| Formula | Symmetry | System | Functional | Remark | Result | experimental value |
|---|---|---|---|---|---|---|
| UNbC₂ | R3̄m, #166 | - | PBEsol | - | formation energy from the elements -0.5 eV per atom | - |
| Bi₃ScS₆ | R3̄, #148 | Ca_Bi defect | the study of a defect (r2SCAN, against HSE06's band edges) | - | defect formation energy at mid-gap under the most favorable growth conditions 0.07 eV | - |
| AgHg₂InS₄ | Cm, #8 | (010) face | r2SCAN+rVV10 | perhaps lowered by a distortion | surface formation energy 0.4 J/m2 | - |
| wurtzite magnesium telluride | P6₃mc, #186 | start: r²SCAN | G0W0@r2SCAN | - | lowest direct Eg^QP (G0W0 from r2SCAN) 4.07 eV; direct QP gap minus fundamental QP gap (G_0W_0 from r2SCAN) 0.00 eV | band gap 3.49 eV (β, wurtzite, direct) |
| PbPt2O6 | P-31m | - | r2SCAN | - | minimum swap energy ΔE_swap over pairs of unlike atoms 1.93 eV | - |
| Be3As2 | Ia-3 | no spin | rev-vdW-DF2 | - | D_calc 3.96 g/cm³ | - |
| In₅As₃S₃ | Pmm2, #25 | carriers: electrons | HSE06 with spin-orbit coupling where it matters, at 300 K | - | n-type DOS effective mass md* at the HSE06 level 0.12 m_e | - |
| LaPd₆Te₂ | I4mm, #107 | - | r2SCAN | - | atomic volume 20 Å3/atom | - |
| Hf₃ZnN | Cmcm, #63 | - | HSE06 | - | calculated energy gap 0.0 eV | - |
| Mg₈MnIn₇F₄₀ | C2, #5 | - | HSE06 | - | calculated energy gap 4.5 eV | - |
| Sillén X1 phase BaBiO₂Br | - | (010) face | r2SCAN | - | surface formation energy 0.3 J/m2 | - |
| BaGdCl5 | C2/c | - | r2SCAN | - | shear modulus 16 GPa; Young's modulus 43 GPa | - |